DFT results

With DFT (r2SCAN), we obtain for an oxygen monovacancy adjacent to nitrogen incorporated on the oxygen sublattice (V_O–N_O) in quartz (SiO2) (P3221, trigonal) (charge -1, atom: N with 2 Si at 1.62 Å, part of the defect) a QTAIM atomic charge of N in the ground state of -2.22 e.
Calculations on an oxygen interstitial (O_i) in hexagonal close-packed Ti (in the lowest-energy configuration along its migration path) with DFT (r2SCAN) (remark: the same calculation in PBEsol missed its lab check) yield a defect relaxation volume of 3.5 Å³.
Calculations on wz-GaN with a cation-site La concentration of 16.7% ((0001) film, -2% biaxial strain, one Ga40La8N48 SQS) with r2SCAN+rVV10 (remark: this method missed its lab check) yield an ε∞ perpendicular to c of 6.11 and an extraordinary component of the high-frequency dielectric tensor, E ∥ c of 6.36.
With r2SCAN on HSE06 geometries, we obtain for a fluorine interstitial (F_i) in InGaZnO4 (P2/m, monoclinic) (Ga and Zn ordered in rows, charge +2, spin 3/2, about Cs symmetry, nucleus: O with 2 Ga at 1.82 to 2.10 Å and 2 Zn at 2.14 to 2.17 Å, 2.32 Å from the atom with the most spin) (remark: in a test radical the isotropic part was over 25% off the all-electron value) an isotropic part of the ¹⁷O hyperfine tensor of -16.2 MHz and a uniaxial hyperfine constant b of the oxygen-17 nucleus (A∥ = a + 2b) of -17.4 MHz.
With rev-vdW-DF2, we obtain for the surface dissociation step CH2CHCH2* + * → CH2CHCH* + H* on Al/Co-terminated CoAl(110) (remark: not checked against measurements) a reaction energy at infinite separation of the adsorbed species of -0.11 eV.
Calculations on the reaction MoCl5 → MoCl4* + Cl* at a full inhibitor layer of benzenethiol (bound by PhSH → C6H5* + S* + ½ H2; 2.0 per nm²), less one molecule per cell, on bare Mo(110) (1.54 nm² cell) with rev-vdW-DF2//r2SCAN+rVV10 (remark: not checked against measurements; from a constrained structure, not a true saddle) yield an ETS relative to the separated reactants of -6.28 eV.
Calculations on an N dangling bond bonded to three Ga, close to the interface of SiO2 on polar GaN faces (0.8 Å into the GaN from interface 2, the N face, (000-1), of GaN against SiO2, total charge 0, reaction: N• + H2 → N-H + H) with DFT (r2SCAN) (remark: one path at one site in one model; not checked against measurements) yield an EIS − E(DB⁰) − E(H2, gas) of -0.03 eV, an EFS − E(DB⁰) − E(H2, gas) of -0.34 eV and a ΔE(∞), reactants and products each at infinite separation of -0.27 eV.
With r2SCAN+rVV10, we obtain for Y,F-codoped polar orthorhombic Hf0.5Zr0.5O2 (Pca2₁) with Y on 6.25% of cation sites and F on 3.12% of anion sites (fully relaxed at zero stress, one Hf15Zr15Y2O62F2 special quasirandom structure, uniform switching path that exchanges the polar and spacer layers) (remark: not checked against measurements) a ferroelectric switching energy barrier of 73.1 meV per formula unit, a relative energy of the reversed state (initial state = 0, dopants not redistributed) of 35.8 meV per formula unit and a half of the polarisation reversal 2P_s along the c-axis of 50.9 μC/cm2.
With HSE06 on r2SCAN geometries, we obtain for an In atom (bonded to 6 O; 2.85 Å from the defect) at interstitial H (charge -1; as a hydroxyl; nearest metals Zn at 2.6 Å, Zn at 2.6 Å, Ga at 2.6 Å, Ga at 2.6 Å and In at 2.9 Å) in amorphous In-Ga-Zn oxide (In:Ga:Zn = 1:1:2) (remark: such values missed their lab check, which had only other elements; a learned potential made the glass; metals trap two of the electrons, and in HSE06 such forms are almost never as stable as charge +1; includes a lasting rearrangement of the glass; the sign means little, as η is near 1) a C_Q(¹¹⁵In) of -171 MHz.
Calculations on the displacement of 3 H2O from aqueous [Bi(H2O)8]³⁺ by one C3H3N2⁻ anion to form [Bi(C3H4N2)(OH)(H2O)4]²⁺ (ligand, in any protonation state: pyrazole) with ωB97M-V/SMD//B3LYP-D4 with no outer waters (remark: this method missed its lab check; the method's mean absolute error on like measurements is 8.1 log units) yield a binding constant expressed as log10 K at 25 °C of 23.4 and a ΔG° of reaction at 25 °C of -133.7 kJ/mol.
With optB88-vdW//rev-vdW-DF2, we obtain for CF2 adsorbed on the Co(0001) surface (remark: the same calculation in rev-vdW-DF2 missed its lab check) a reaction energy to form it from the gases HF, CH4 and H2 of 2.21 eV.
Calculations on an O atom (bonded to 2 Hf at 1.91 to 1.97 Å with an angle of 135°; 4.7 Å into the amorphous HfO2 from the electrode's outer plane) in a stack of HfO2/SiO2 (both amorphous) between (001)-oriented TiN electrodes with O added at an areal density of 1.7 nm⁻² with DFT (r2SCAN) (remark: one small model of the interface) yield a topological (Bader) charge of O in the ground state of -1.26 e and an on-site electron population difference, core-hole state minus ground state, in bands within ~1 eV of EF of 0.00.
Calculations on Mn on In's site in bixbyite In2O3 (Ia-3) (on the 24d site with 6 O neighbours at a mean 2.19 Å) with hybrid DFT (HSE06) (remark: a lower state may be missing; less sure for a partly filled d or f shell; the host's gap may be too narrow; this method missed its lab check) yield a (+1/0) defect level above the top of the valence band of 1.52 eV and a (+1/0) defect level below the bottom of the conduction band of 1.09 eV.
With DFT-PBEsol, we obtain for the RP-type layered perovskite Ba2HfO4 ((001) epilayer, in-plane strain +2%, space group P42/ncm, Ruddlesden-Popper prototype axes a ≤ b, monodomain, strain clamped, T = 0 K) (remark: not checked against measurements; functionals give different space groups) an effective dielectric constant perpendicular to the film plane over a ±1 MV/cm field range of 17.9, a P_ind normal to the film (E = 1 MV/cm) of 1.49 μC/cm2 and an energy density ∫E dP on charging to 1 MV/cm along the surface normal of 0.75 J/cm³.
With ωB97M-V//ωB97X-D3(BJ), we obtain for gaseous P(OEt)3 (name: triethoxyphosphine) an energy change of the cation on relaxation from the neutral geometry of -1.07 eV.
With DLPNO-CCSD(T)/CBS//B3LYP-D4 plus ωB97M-V/SMD solvation with no outer waters, we obtain for the substitution step from [WO2F2(OH)(H2O)]⁻ to [WO2F3(H2O)]⁻ in water (HF consumed, H2O released) (remark: not checked against measurements, and ωB97M-V/SMD's mean absolute error on binding constants is 8.1 log units) a base-10 logarithm of the equilibrium constant at 25 °C of 6.2.
Calculations on an O atom (bonded to 3 In and 1 Ga at 1.90 to 2.32 Å) in amorphous indium-gallium oxide (3:1 In:Ga) (no defects, quench #3) with r2SCAN with semicore states (remark: such values missed their lab check; a learned potential made the glass) yield a ¹⁷O C_Q of -2.16 MHz.
Calculations on Si on Ga's site next to interstitial O in beta-Ga2O3 (C2/m) (charge 0, spin 1/2, on the Ga site with 4 O at a mean 1.84 Å, about C1 symmetry, nucleus: Si with 5 O at 1.69 to 1.76 Å, part of the defect, 1.7 Å from the atom with the most spin) with hybrid DFT (HSE06) (remark: this charge is never the stable one) yield a spin density integrated over the atom's Voronoi cell of -0.013 electrons, a s-orbital spin population in the atom's PAW sphere of -0.004 electrons, a p-orbital spin population in the atom's PAW sphere of -0.007 electrons and a d-orbital spin population in the atom's PAW sphere of -0.001 electrons.
With B2GP-PLYP-D3(BJ)//ωB97X-D3(BJ), we obtain for the gas-phase dissociative ionization e⁻ + SiH2(OEt)2 → SiH(OEt)2 + H⁺ + 2 e⁻ (remark: not checked against measurements) a minimum energy thermochemically required for the reaction at 0 K of 17.53 eV.
Calculations on a neutral In atom on Si's site in clean Sb-terminated Si(001)-(2×1) (2.36 nm² surface cell) with HSE06-D3(BJ)//r2SCAN+rVV10 (remark: r2SCAN+rVV10 missed its lab check) yield a fourth-layer segregation energy under a dimer row, referenced to the ninth layer, negative if favourable of 0.12 eV and a segregation energy from layer 9 to layer 6, negative if favorable of -0.05 eV.
Calculations on Ge–Si bond cleavage in Ge(SiH3)(OH)2-SiH3 (a cluster model of SiGe) by F⁻ in aqueous solution (explicit solvation by 4 further H2O, 1 mol dm⁻³ etchant, by an associative mechanism) with ωB97M-V/SMD//B3LYP-D4 (remark: this method missed its lab check) yield a G_rel of the product complex (25 °C, reference: infinitely separated reactants) of -7.8 kJ/mol.
With DD-r2SCAN, we obtain for sodium incorporated on the calcium sublattice (Na_Ca) in CaF2 (Fm-3m, cubic) (global-minimum configuration found for each charge state) (remark: not checked against measurements) an isotropic elastic dipole in charge state -1 with the Fermi level at the VBM (positive for lattice expansion) of 2.1 eV.
Calculations on the initial uptake of MoF6 after the inhibitor butanethiol (100 Pa; a layer with a one-molecule gap in each cell wherever it stays) on bare TiN(100) compared with a-Si3N4 terminated by 4.3 NH2 and 4.3 NH groups per nm² (P_prec = 10 Pa) with transition-state theory on rev-vdW-DF2//r2SCAN+rVV10 (no better than guessing on published processes) (remark: this method missed its lab check on sticking probabilities; first steps on ideal surfaces, not a film's selectivity; one patch of a glass that a learned potential made; the limits are for a further step that takes 1 s or no time; the slab has a lower form; this approach missed its lab check on selectivity; uptake on TiN(100) is rough) yield a lower limit of log10 of the uptake rate on TiN(100) over that on Si3N4 at 550 °C of 0.5 and an upper-bound log10 uptake-rate ratio TiN(100)/Si3N4 at 550 °C of 3.1.
With r2SCAN+rVV10//rev-vdW-DF2, we obtain for the reaction Ni(EtCp)2* + H* → Ni(EtCp)* + EtCpH* on Si-terminated NiSi2(111) (EtCpH: 1-ethylcyclopentadiene) (remark: this method puts whole depositions too far uphill) a reaction energy at infinite separation of the adsorbed species of -2.02 eV.
Calculations on SiI2(CH3)2 adsorbed on the Cu(111) surface with rev-vdW-DF2 (remark: this method missed its lab check) yield a surface binding energy of the adsorbate, Eb (negative if bound) of -0.75 eV and a formation energy relative to CH4(g), SiH4(g), HI(g) and H2(g) of -1.90 eV.
Calculations on a single gas-phase pair of neutral Rb and Te atoms (lowest electronic state found, classical scattering, repulsive part of the potential, vs. center-of-mass energy) with scalar-relativistic r2SCAN (remark: not checked against measurements) yield a cross section for momentum transfer at an energy of 100 eV of 5.64 Å², a cross section for momentum transfer at an energy of 300 eV of 3.42 Å², a cross section for momentum transfer at an energy of 1000 eV of 1.85 Å² and a cross section for momentum transfer at an energy of 3000 eV of 0.972 Å².
Calculations on the reaction CO* → C* + O* on Si-terminated C54-TiSi2(111) precovered with 13.2 Si per nm² (surface cell area 1.36 nm²) with harmonic transition-state theory on r2SCAN+rVV10//rev-vdW-DF2 (remark: the same calculation in rev-vdW-DF2 missed its lab check on clean surfaces' barriers; the surface itself rearranges; the search may have missed a lower arrangement of the layer) yield a decadic logarithm of the forward rate coefficient in s⁻¹ at 200 °C of 12.2, a decadic logarithm of the forward rate coefficient in s⁻¹ at 300 °C of 12.4, a decadic logarithm of the forward rate coefficient in s⁻¹ at 400 °C of 12.5, a log10(k_rev/s⁻¹) at 300 °C, per site at unit coverages of -2.5 and a log₁₀ of the surface reaction probability per collision from the gas phase at 300 °C of 0.0.
With PBE0-D3(BJ) on r2SCAN+rVV10 geometries, we obtain for the reaction Si-N + H2O → Si-OH + H-N of one molecule with one Si-N bond in amorphous Si4O5N2 (at one 1.73 Å bond picked as typical, with the attacked Si bonded to 2 O and 2 N, and the leaving N to 3 Si at angles of 131° and 131° to the bond) (remark: the same calculation in r2SCAN+rVV10 missed its lab check on reaction energies; a learned potential made the glass; the attacked bond doesn't fully break) a ΔEr with respect to the isolated gas molecule and the empty glass host (exothermic if < 0) of 0.26 eV.
With harmonic transition-state theory on r2SCAN+rVV10//rev-vdW-DF2, we obtain for the surface reaction C2H2(ads) → CHC(ads) + H(ads) on Al/Ni-terminated NiAl(110) initially covered with 3.2 I adatoms per nm² (surface cell area 0.94 nm²) (remark: the same calculation in rev-vdW-DF2 missed its lab check on clean surfaces' barriers; the barrier may be too high, as the path starts above the reactants' lowest state; any barrier to entering the layer is left out) a base-10 logarithm of the reaction probability per incident gas molecule at 300 °C, if not blocked by the layer of 0.0.
Calculations on a free-standing 0.77 nm thick (100) film of Ir (Fm-3m) (4 atomic layers, with 6.7 O atoms/nm² adsorbed in an ordered layer on the top face) with PBEsol on rescaled r2SCAN geometries yield a DOS(EF) normalised by the number of atoms in the conductor of 1.30 states/(eV atom).
Calculations on an O vacancy decorated with H and F near the interface of amorphous HfO2 on amorphous InGaZn4O7 (d_int = 0.6 Å (in a-InGaZn4O7, from interface #1)) with hybrid DFT (HSE06) (remark: one site in one model; this method missed its lab check) yield an isotropic H-1 hyperfine coupling constant of the atom with the largest spin density, charge state +1 of 803.3 MHz.
With DFT (r2SCAN), we obtain for mode I cleavage on (0001) in Al2O3 (R-3c, rhombohedral) (corundum prototype, both fracture faces ending in Al planes originally 0.48 Å apart) a normal traction Tn at rigid opening δ = 1.05 Å of 41.3 GPa, a normal traction Tn at rigid opening δ = 1.4 Å of 28.2 GPa, a normal traction Tn at rigid opening δ = 1.9 Å of 15.1 GPa, a normal traction Tn at rigid opening δ = 2.6 Å of 5.80 GPa and a normal traction Tn at rigid opening δ = 3.6 Å of 1.59 GPa.